Computed values

formula	symmetry	system	functional	remark	result
amorphous InGaZnO4 of low density (5.24 g/cm³)	-	O atom (bonded to 2 In and 1 Ga at 1.97 to 2.08 Å), defect-free, quenched sample 6	LAK on r2SCAN geometries	such values missed their lab check; a learned potential made the glass	¹⁷O NMR quadrupolar coupling parameter C_Q 4.35 MHz
gas-phase dissociative ionization e⁻ + PhCHO → Ph⁺ + HCO + 2 e⁻	-	parent molecule: benzaldehyde	CCSD(T)//ωB97X-D3(BJ)	-	thermochemical onset at 0 K 12.45 eV
hydroxylated (111) surface of bixbyite-type In2O3 with a bridging OH coverage of 3.4 nm⁻²	-	surface In atom (bonded to 5 O, and to O of the adsorbate; 1.7 Å below the adsorbate-free surface's top heavy atom; one of 2 alike) beside the adsorbed product of the step O-H* + MoO2Cl2 → O-MoO2Cl* + HCl, coverage 0.56 per nm²	PBEsol ΔSCF on r2SCAN+rVV10 geometries	its lab check passed, but had no case like this; the product may have lower forms	In 3d5/2 binding energy shift relative to the substrate peak 0.31 eV
ScPdSn	P-62c, No. 190	r2SCAN structure	LAK + Boltzmann transport with a constant mean free path	the same calculation in r2SCAN missed its lab check; a component's sign depends on the scattering that is assumed; so anisotropic that a polycrystal's value can lie far from the mean	ordinary RH at 295 K (H ∥ a, low-field limit, negative if electron-like) 0.690 ×10⁻¹⁰ m³/C; ordinary Hall coefficient R0 in the low-field limit (T = 295 K, H ∥ c, negative for electrons) -0.571 ×10⁻¹⁰ m³/C; low-field ordinary Hall constant at 295 K, averaged over field directions (positive if hole-like) 0.270 ×10⁻¹⁰ m³/C
the gas-phase dissociative ionization e⁻ + AlMe(OEt) → Al(OEt) + CH3⁺ + 2 e⁻	-	-	CCSD(T)//ωB97X-D3(BJ)	not checked against measurements	thermochemical onset at 0 K 11.14 eV
NbP	I41md, No. 109	suspended 0.93 nm diameter [110]-oriented nanowire, 20 atoms per repeat, as Nb10P10	RPBE on rescaled r2SCAN geometries	this method missed its lab check on elements' work functions; partly reconstructed from the ideal cut	WF 3.95 eV
gas-phase dissociative electron attachment e⁻ + SnMe(NH2)2 → SnMe(NH2)⁻ + NH2	-	-	CCSD(T)//ωB97X-D3(BJ)	not checked against measurements	thermochemical onset at 0 K 1.22 eV
gaseous AlMe2(CF3)	-	name: dimethyl(trifluoromethyl)aluminium	ωB97X-D3(BJ)	-	zero-point energy EZP 2.304 eV
alpha-quartz SiO2	P3221, No. 154	B(Si) center, net spin 1 μB at charge 0 and 0 μB at charge -1	HISS	this method missed its lab check	E(0/-1) - E_VBM 2.62 eV; E_CBM - E(0/-1) 6.35 eV
AlN	P63mc, No. 186	calcium on the aluminum site at the (10-10) inversion domain boundary (IDB*), charge -1	PBEsol on r2SCAN geometries	not checked against measurements	segregation energy at the site closest to the fault plane (negative = bound) -0.144 eV
the gas-phase silylation Pt(CH2CHCH2)2 + SiH4 → Pt(CH2CHCH2)(SiH3) + CH3CHCH2	-	-	ωB97X-D3(BJ)	-	first reactant's reacting Pt–C bond length 2.11 Å; Pt–C Mayer bond order in the first reactant (reacting bond) 1.77; Hirshfeld partial charge on the Pt atom of the first reactant 0.27 e; r(H-Si) for the reacting bond of reactant 2 1.48 Å; MBO(H–Si) for the reacting bond in the second reactant 0.96
Ta4N3	I4/mmm, No. 139	molybdenum impurity atoms dissolved, an ordered alloy, rich limits set by the pure elements or spontaneous vacancies, ignoring other compounds	optB86b-vdW on r2SCAN geometries	the same calculation in r2SCAN missed its lab check	equilibrium activation energy for diffusion by the Ta vacancy mechanism, relative to its most stable site (Ta-rich limit) 5.30 eV; equilibrium activation energy for diffusion by the Ta vacancy mechanism, relative to its most stable site (N-rich limit) 4.51 eV
near-interface O vacancy in SiO2/4H-SiC(11-20)	-	0.0 Å into the amorphous SiO2 from interface 1, total charge 0, reaction: Si-Si + H2 → Si-H + H-Si	r²SCAN	one path at one site in one model; may include a change elsewhere in the stack; the reactants have a lower arrangement; not checked against measurements	energy of the initial state with respect to the neutral site plus free H2 0.39 eV
amorphous mixed oxide of indium, gallium and zinc in the atomic proportions 4:1:1	-	O atom (bonded to 3 In and 1 Ga at 1.92 to 2.35 Å), defect-free, quenched sample 4	LAK on r2SCAN geometries	such values missed their lab check; a learned potential made the glass; the sign means little, as η is near 1	¹⁷O NMR quadrupolar coupling parameter C_Q 3.12 MHz
p(2×1)-O/Mo(110) (0.5 ML, threefold hollow)	-	C atom (bonded to H, N and 2 C; one of 2 alike) of intact adsorbed SiH3(NiPr2), coverage 0.89 per nm²	RPBE ΔSCF on r2SCAN+rVV10 geometries	its lab check passed, but had no case like this; at best metastable, as a reacted form is lower; the hole is probably overscreened in this small cell	C 1s core-electron binding energy (CEBE) from EF on a scale anchored to one measured line 286.20 eV
clean Al(111) surface after uptake of 4.8 S atoms/nm²	-	0.83 nm² cell	r2SCAN+rVV10	-	Q_Bader (mean, before modification) of surface Al that ends up bonded to 1 added S 0.01 e; ⟨q_Bader⟩ after modification, surface Al coordinated by 1 added S 0.54 e; average backbond length to Al before the modification for surface Al bound to 1 of the added S (intact backbonds only) 2.833 Å; mean Al–Al back-bond length after modification, intact back bonds of surface Al bonded to 1 added S 2.820 Å
bare Ru(0001) surface	-	bis(ethylcyclopentadienyl)ruthenium adsorbed on a full inhibitor layer of C6H6 (bound by C6H6 → C6H6*; 2.5 per nm²), 1.57 nm² cell	rev-vdW-DF2//r2SCAN+rVV10	not checked against measurements	non-dissociative adsorption energy (negative if bound) -0.70 eV
vacuum-separated Hf0.5Zr0.5O2 (100) slab containing 6 cation planes and constructed from the non-centrosymmetric orthorhombic structure (space group Pca2_1)	-	polar axis c, Hf and Zr in alternate planes, with 4 H2O taken up on each face per 26 Å² cell	one-shot HSE06 on r2SCAN+rVV10 orbitals and geometries	not checked against measurements	relative energy ΔE taking the bulk m-phase (P21/c) and isolated H2O at 0 K as zero -119.8 meV per cation; parent-crystal ΔE vs. bulk monoclinic (P21/c) 66.1 meV per cation
second intermediate in the H2SO4-assisted hydrolysis of the Si–N bond of Si(NH2)2(OH)-NHSiH3 (silicon nitride cluster model) in aqueous solution	-	3 further explicit waters, etchant at 1 mol/L, its parts already together, associative path; at this point: adduct	B3LYP-D4/C-PCM	-	length of the Si–N bond to the leaving group 1.722 Å
gaseous AsOI	-	name: iodooxoarsenic	ωB97M-V without VV10//ωB97X-D3(BJ)	-	μ_tot 2.61 D
Si(100)-(2×1) with two H per dimer, one on each dimer atom	-	reaction aniline → NHPh* + H* (by N-H scission, opening one of the surface's Si-Si bonds), 1.18 nm² cell, gas at 10 Pa	transition-state theory on ωB97M-V//r2SCAN+rVV10	r2SCAN+rVV10 missed its lab check on sticking probabilities; the saddle covers only part of the step	activation energy for reaction out of the adsorbed state from the Arrhenius equation at 250 °C 1.05 eV; log10 of the first-order rate constant for reaction of the adsorbed species, in s⁻¹, at 250 °C 1.1; log10 kr (reverse reaction, kr in s⁻¹) at 250 °C -1.6; base-10 logarithm of the per-site forward rate in s⁻¹ at 250 °C, assuming no reverse reaction -7.3
bare Rh(111) surface	-	reaction N2H4 → NH2* + NH2* (dissociative adsorption), 0.99 nm² cell	r2SCAN+rVV10	this method missed its lab check on barriers; r2SCAN+rVV10's magnetism here may be an artefact	activation barrier relative to the adsorbed state 0.49 eV; TS energy vs. separated reactants -1.23 eV; barrier for the reverse reaction 1.87 eV
free-standing (100) slab of antipolar orthorhombic (Pbca) HfO2 with 6 cation layers	-	indexed on a 10.0 × 5.2 × 5.0 Å cell, with 2 H2O taken up on each face per 26 Å² cell	r2SCAN+rVV10	not checked against measurements; sensitive to the arrangement of H; the k-mesh can miss a band edge	two-surface average ionization energy (IE) 7.27 eV; depth of the conduction band minimum below the vacuum level, averaged over both faces 2.34 eV; calculated band gap (counting any surface states) 4.93 eV
Langmuir–Hinshelwood step WBr5* + SiH3* → WBr4* + SiH3Br* on W(110)	-	-	RPBE//rev-vdW-DF2	this method puts whole depositions too far uphill	reaction energy at infinite separation of the adsorbed species -0.23 eV
dissociation of Te(SiH3)Cl into Te(SiH3) and Cl in the gas phase	-	-	CCSD(T)//ωB97X-D3(BJ)	not checked against measurements	bond strength (BDE, 0 K) 2.47 eV
Ir(111) with a quarter monolayer of O adsorbed at fcc hollows in a (2×2) pattern	-	O atom (bonded to C and Si, and to Ir of the surface) of intact adsorbed SiMe3(OMe), coverage 0.98 per nm²	r2SCAN ΔSCF on r2SCAN+rVV10 geometries	its lab check passed, but had no case like this; a bond of the surface opens	O 1s core-electron binding energy (CEBE) from EF on a scale anchored to one measured line 531.73 eV
C2H5 adsorbed on Al/Ni-terminated NiAl(110) precovered with 4.3 CN per nm²	-	0.94 nm² cell	rev-vdW-DF2	this method missed its lab check on clean surfaces; the search may have missed a lower arrangement of the layer	formation energy (reference species: CH4(g), H2(g)) 1.38 eV; adsorption energy difference from the bare surface (positive if weaker) -0.12 eV
MgO	-	C(Mg) center, charge +2, C relaxed off the site, no free-carrier scattering	HSE06 (partly with r2SCAN force constants) + T-matrix and Boltzmann transport	the same calculation in r2SCAN missed its lab check on dopants that give free carriers; the defect's scattering is probably a little low	lattice contribution to the thermal conductivity at room temperature with 1 × 10¹⁷ defects per cm³ 54.8 W/m-K; 300 K lattice thermal conductivity at a defect density of 1E18 cm-3 54.5 W/m-K; lattice thermal conductivity κl (300 K, 1e19 defects/cm³) 51.5 W/m-K; lattice contribution to the thermal conductivity at room temperature with 1 × 10²⁰ defects per cm³ 36.4 W/m-K; lattice thermal conductivity at room temperature for a defect concentration of 1 × 10²¹ cm⁻³ 15.7 W/m-K
amorphous mixed oxide of indium, gallium and zinc in the atomic proportions 2:1:2	-	In atom (with a share of the trapped electrons; neighbours O at 2.04, 2.18 and 2.19 Å; nearest metal Zn at 2.56 Å; 1.87 Å from the defect) at an O vacancy (charge 0; the missing O was bonded to 2 In and 2 Zn; nearest metals Zn at 1.8 Å, In at 1.9 Å, Zn at 2.2 Å, In at 2.5 Å and In at 2.9 Å)	HSE06 on r2SCAN geometries	such values missed their lab check, which had only other elements; a learned potential made the glass; it may ionize in a larger cell	¹¹⁵In C_Q -324 MHz; EFG asymmetry parameter η 0.53
an isolated pair of neutral H and Cr atoms	-	lowest electronic state found, the interaction energy over the bare nuclei's repulsion	scalar-relativistic r2SCAN	not checked against measurements	Coulomb screening function at an internuclear distance of 0.25 Å 0.280; Coulomb screening function at an internuclear distance of 0.3 Å 0.226; Coulomb screening function at an internuclear distance of 0.35 Å 0.182; Coulomb screening function at an internuclear distance of 0.4 Å 0.146; Coulomb screening function at an internuclear distance of 0.45 Å 0.118; Coulomb screening function at an internuclear distance of 0.5 Å 0.0955
gaseous Zn(SiCl3)Cl	-	name: chloro(trichlorosilyl)zinc	ωB97M-V without VV10//ωB97X-D3(BJ)	-	μ_tot 0.63 D
pristine (0001) facet of α-Al2O3	-	etch step Br2(g) → Br (on 1 Al) + Br (on 1 O) (Br2 breaking its Br-Br bond), 1.37 nm² cell	rev-vdW-DF2//r2SCAN+rVV10	not checked against measurements	E_ads = E(surface + reactant) − E(surface) − E(reactant) -0.77 eV; ΔE_rxn from isolated reactants to product -0.48 eV